DFT results

According to rev-vdW-DF2, CH2C(C)C(CH2)O* → CH2CO* + CH2CC* on Ru(10-11) (remark: not checked against measurements) has an energy change of the surface reaction, each species adsorbed on its own of -0.21 eV. According to r2SCAN+rVV10//rev-vdW-DF2, the reaction MoCp(CO)2(NO)* + O* → Mo(CO)2(NO)* + cyclo[CH(O)CHCHCHCH]* on Mo(321) (remark: this method puts whole depositions too far uphill) has an energy change of the surface reaction, each species adsorbed on its own of 1.08 eV.